1. Ta3N5 [Cmcm], K on Ta's site, on the 8f site with 6 N neighbours at a mean 2.09 Å, with the pure elements as reservoirs: hybrid DFT (HSE06) (remark: a hybrid suits this metal reservoir poorly; not checked against measurements) midgap formation energy 7.41 eV, preferred defect charge q with the electron chemical potential at mid-gap 2 e, formation energy at the VBM for charge state +4 4.44 eV, formation energy at the VBM for charge state +2 5.14 eV, formation energy at the VBM for charge state -2 10.74 eV
2. cubic BN (F-43m) containing 1.3×10²¹ cm⁻³ substitutional S on N sites (1.56% site fraction), periodically doped with neutral impurities, r2SCAN cell parameters from before doping: DFT (r2SCAN) (remark: the same calculation in HSE06 missed its lab check) optical effective mass change with SOC relative to the value without SOC (undoped host, rigid bands, equal electron count) 0.0 %
3. single Ne atom on pristine freestanding graphene, permeation TS: r2SCAN+rVV10 (remark: bonds of the sheet break open) average in-plane displacement of the opening's nearest atoms away from the guest 0.41 Å
4. Fe on Ga's site with added H near the interface of amorphous HfO2 on amorphous InGaZnO4, 2.9 Å into the amorphous InGaZnO4 from interface 1: hybrid DFT (HSE06) (remark: one site in one model) M_tot (spin) for charge state 0 4 μB, largest atomic Hirshfeld spin population, on Fe, charge state 0 3.64 μB